Formula	Space group	System	Functional	Remark	Result
Cu₄SnSb	C2/m	same cell size and shape as Au₄SnSb	PBEsol	-	mean NN distance 2.595 Å; avg. NN distance at the Cu site (8 neighbors) 2.897 Å
VIr₂Zn	P4/mmm	biaxially strained by +2% in the (001) plane, cell otherwise fixed	r²SCAN	-	mean NN distance 2.640 Å; min. Ir–1NN distance 2.618 Å; maximum distance from Ir to its first-shell neighbors 2.882 Å
Zn₂TiO₄	Fd3̄m	same cell size and shape as Zn₂HfO₄	r²SCAN	-	mean NN distance 1.955 Å; avg. NN distance at the Ti site (4 neighbors) 1.871 Å
InGa3AsSb3	P3m1	on the lattice of InGa3PSb3	r²SCAN	-	mean NN distance 2.592 Å; avg. NN distance at the As site (4 neighbors) 2.545 Å
CsGaTe₂	C2/c	same cell size and shape as CsGaSe₂	r²SCAN	-	mean NN distance 2.884 Å; avg. NN distance at the Te site (2 neighbors) 2.605 Å
Mo2Ni	I4/mcm	on the lattice of Ta2Ni	r²SCAN	-	mean NN distance 2.513 Å; avg. NN distance at the Mo site (15 neighbors) 2.983 Å
Zr₂MoAu	Fm3̄m	biaxially strained by +3% in the (001) plane, cell otherwise fixed	r²SCAN	-	mean NN distance 2.973 Å; min. Au–1NN distance 2.973 Å; maximum distance from Au to its first-shell neighbors 2.973 Å
ordered MgSe₀.₅Te₀.₅	I4̄2d	biaxially strained by +2.4% in the (001) plane, cell otherwise fixed	r²SCAN	-	mean NN distance 2.683 Å; min. Se–1NN distance 2.634 Å; maximum distance from Se to its first-shell neighbors 2.634 Å
RbScTe₂	P6₃/mmc	same cell size and shape as RbYTe₂	r²SCAN	-	mean NN distance 3.219 Å; avg. NN distance at the Sc site (6 neighbors) 3.041 Å
InGaAsSb	P2₁/m	same cell size and shape as InGaPSb	PBEsol	-	mean NN distance 2.630 Å; avg. NN distance at the As site (5 neighbors) 2.588 Å
ordered Ga₀.₅Al₀.₅Sb	P3m1	uniaxially strained by +2% along [0001], zero transverse strain	HSE06	-	mean NN distance 2.674 Å; min. Al–1NN distance 2.675 Å; maximum distance from Al to its first-shell neighbors 2.719 Å
Zr2SSeTe2	P3m1	+1% uniaxial strain along [11-20], other dimensions held	r2SCAN+D3(BJ)	-	mean NN distance 2.717 Å; min. Zr–1NN distance 2.564 Å; maximum distance from Zr to its first-shell neighbors 2.912 Å
Be₂Si₂P₃Sb	C2	same cell size and shape as Be₂Si₂P₃As	HSE06	-	mean NN distance 2.171 Å; avg. NN distance at the Sb site (4 neighbors) 2.403 Å
SnZr3STe7	P3m1	-3.6% biaxial strain in the (0001) plane, other dimensions held	r2SCAN+rVV10	-	mean NN distance 2.828 Å; min. Sn–1NN distance 2.884 Å; maximum distance from Sn to its first-shell neighbors 2.884 Å
CaPtSe₆	P1̄	same cell size and shape as BaPtSe₆	PBEsol	-	mean NN distance 2.523 Å; avg. NN distance at the Ca site (8 neighbors) 3.270 Å
Y₂MoAl₃	R3̄m	same cell size and shape as Sc₂MoAl₃	r²SCAN	-	mean NN distance 2.817 Å; avg. NN distance at the Y site (16 neighbors) 3.171 Å
Ti3FeAl4	P4/mmm	on the lattice of Mn3FeAl4	PBEsol	-	mean NN distance 2.485 Å; avg. NN distance at the Ti site (14 neighbors) 2.723 Å
CuAl₂SbSe₂	I4̄m2	same cell size and shape as CuAl₂AsSe₂	r²SCAN	-	mean NN distance 2.399 Å; avg. NN distance at the Sb site (4 neighbors) 2.542 Å
In₅PBi₂Sb₂	R3m	same cell size and shape as Ga₅PBi₂Sb₂	r²SCAN	-	mean NN distance 2.605 Å; average distance from the In site to its first coordination shell 2.634 Å
AlBN₂	R3m	sheared by +0.75% between the [11̄00] and [0001] axes	r²SCAN	-	mean NN distance 1.652 Å; min. N–1NN distance 1.520 Å; maximum distance from N to its first-shell neighbors 1.875 Å
LiO8	Cm	+3% shear strain between [010] and [100]	r²SCAN	doubtful: two programs disagree under PBEsol	mean NN distance 1.315 Å; min. O–1NN distance 1.210 Å; maximum distance from O to its first-shell neighbors 1.235 Å
TeSeO6	R-3	+2.4% uniaxial strain along [0001], other dimensions held	r²SCAN	-	mean NN distance 1.824 Å; min. O–1NN distance 1.807 Å; maximum distance from O to its first-shell neighbors 1.943 Å
Ti4AsInN2	P-6m2	on the lattice of Ti4AuInN2	r²SCAN	-	mean NN distance 2.290 Å; avg. NN distance at the As site (12 neighbors) 2.847 Å
hexagonal Ga₂S₃	-	-	PBEsol	doubtful	mean NN distance 2.248 Å; min. Ga–1NN distance 2.205 Å
MgCN2	R-3m	+1.5% shear strain between [11-20] and [1-100]	r²SCAN	-	mean NN distance 1.464 Å; min. C–1NN distance 1.223 Å; maximum distance from C to its first-shell neighbors 1.223 Å
TaTiFe4	F-43m	on the lattice of HfTiFe4	r²SCAN	doubtful	mean NN distance 2.592 Å; avg. NN distance at the Ta site (16 neighbors) 2.907 Å
BaCu₂HfS₄	I222	same cell size and shape as BaCu₂HfSe₄	r²SCAN	-	mean NN distance 2.381 Å; avg. NN distance at the S site (2 neighbors) 2.310 Å
RbAgPbF₆	P312	same cell size and shape as CsAgPbF₆	r²SCAN	-	mean NN distance 2.231 Å; avg. NN distance at the Rb site (6 neighbors) 2.978 Å
SrAgBi	P6₃mc	same cell size and shape as CaAgBi	r²SCAN	-	mean NN distance 2.983 Å; avg. NN distance at the Sr site (14 neighbors) 3.497 Å
HgZn₄SSe₄	R3m	biaxially strained by +1% in the (101̄0) plane, cell otherwise fixed	HSE06	-	mean NN distance 2.469 Å; min. Se–1NN distance 2.477 Å; maximum distance from Se to its first-shell neighbors 2.649 Å
VTe₂	P3̄m1	sheared by +1.2% between the [11̄00] and [0001] axes	rVV10	-	mean NN distance 2.741 Å; min. Te–1NN distance 2.741 Å; maximum distance from Te to its first-shell neighbors 2.744 Å
YNi₂GeAs	I4mm	same cell size and shape as YNi₂GeP	r²SCAN	-	mean NN distance 2.440 Å; avg. NN distance at the As site (5 neighbors) 2.329 Å